Computed values

| formula | space group | system | functional | remark | surface formation energy [J/m2] | expt. |
|---|---|---|---|---|---|---|
| Sr3Cd2P4 | C2/m | (010) surface, 8.6 Å film | DFT-LDA | doubtful: it includes the strain energy of another functional's geometry | 1.03 | - |
| CuZn2Al | I4/mmm | (100) surface, 3.8 Å film | rev-vdW-DF2 | doubtful: it includes the strain energy of another functional's geometry | 1.15 | - |
| InAu3Sn | Pmmn | (100) surface, 3.7 Å film | BLYP | doubtful: it includes the strain energy of another functional's geometry | 0.29 | - |
| LaIn3Bi2 | C2/c | (001) surface, 9.2 Å film | WC | doubtful: it includes the strain energy of another functional's geometry | 0.44 | - |
| Y6Al2N(111) | Fm-3m, no. 225 | 21.9 Å film | PET-MAD-S 1.6 (machine-learned potential) | - | 1.11 | - |
| Zn3Se2Te(010) | Cc, no. 9 | 12.3 Å film | r²SCAN | - | 0.35 | - |
| BaNCOI(001) | Pnma, no. 62 | 17.7 Å film | TM | doubtful: it includes the strain energy of another functional's geometry | 0.40 | - |
| barium pyrovanadate(110) | C2/m, no. 12 | 18.5 Å film | vdW-DF3-opt2 | doubtful: it includes the strain energy of another functional's geometry | 0.49 | - |
| Mg5In2Ga(100) | I4/mmm, no. 139 | 6.7 Å film | PET-OMAD-S (machine-learned potential) | - | 0.62 | - |
| Sc4AsTe4(010) | C2/m, no. 12 | 8.0 Å film | HSE | doubtful: it includes the strain energy of another functional's geometry | 0.79 | - |
| barium zincate(100) | Pna2_1, no. 33 | 12.6 Å film | GAM | doubtful: it includes the strain energy of another functional's geometry | 0.40 | - |
| Zr4Ag | I4/m | (110) surface, 5.0 Å film | TM | doubtful: it includes the strain energy of another functional's geometry | 2.33 | - |
| Mg2Zn3S4Se(010) | Imm2, no. 44 | 7.8 Å film | BLYP | doubtful: it includes the strain energy of another functional's geometry | 0.43 | - |
| Ba2OHI(100) | C2/m, no. 12 | 12.2 Å film | HSE | - | 0.30 | - |
| Cu2ZnSiSSe3(010) | Cm, no. 8 | 11.5 Å film | HSE | - | 0.46 | - |
| MgLaSn(100) | P4/nmm, no. 129 | 18.4 Å film | r²SCAN | - | 0.96 | - |
| Ca2Rh6B(111) | Fm-3m, no. 225 | 9.3 Å film | GGA-PBEsol | - | 1.67 | - |
| Co3NiCu3(100) | I4mm, no. 107 | 5.0 Å film | GGA-PBEsol | - | 2.29 | - |
| Pd5Ni | R32 | (10-10) surface, 6.7 Å film | MEAM (force field) | - | 1.67 | - |
| CoPdAu2Sn4 | C2/m | (010) surface, 6.2 Å film | MACE-MPA-0 (machine-learned potential) | - | 0.80 | - |
| Pd5Ag | Cmmm | (010) surface, 5.9 Å film | GGA-PBEsol | - | 1.91 | - |
| Pt2NiCuAl6(11-20) | P3m1, no. 156 | 8.3 Å film | SevenNet-0 (machine-learned potential) | - | 1.01 | - |
| 4H-silver(10-11) | P6_3/mmc, no. 194 | 9.0 Å film | HSE | doubtful: it includes the strain energy of another functional's geometry | 0.84 | Ag (Fm-3m): mean surface energy = 1.14 J/m² (crystal-vapor) |
| NbZnGa(100) | P4/nmm, no. 129 | 7.3 Å film | r2SCAN+SOC | - | 2.04 | - |
| IrSnTe4(010) | C2/m, no. 12 | 8.2 Å film | optB88-vdW | doubtful: it includes the strain energy of another functional's geometry | 0.74 | - |
| AgCuAu2Sn2(110) | Cmme, no. 67 | 8.0 Å film | r²SCAN | - | 0.64 | - |
| Zr4TiZn(110) | P4/mmm, no. 123 | 6.5 Å film | SG4 | doubtful: it includes the strain energy of another functional's geometry | 1.71 | - |
| SrAuAs | I41md | (110) surface, 7.7 Å film | DFT-LDA | doubtful: it includes the strain energy of another functional's geometry | 0.75 | - |
| Ti2VMo2(0001) | R-3m, no. 166 | 4.5 Å film | MACE-MPA-0 (machine-learned potential) | - | 2.06 | - |
| Sc4NiCu3 | P4/mmm | (110) surface, 9.0 Å film | HISS | doubtful: it includes the strain energy of another functional's geometry | 1.35 | - |
| AcAt3(0001) | P6_3/m, no. 176 | 9.8 Å film | r²SCAN | - | 0.25 | - |
| Pd8InAl2(100) | C2/m, no. 12 | 12.9 Å film | HSE | doubtful: it includes the strain energy of another functional's geometry | 1.59 | - |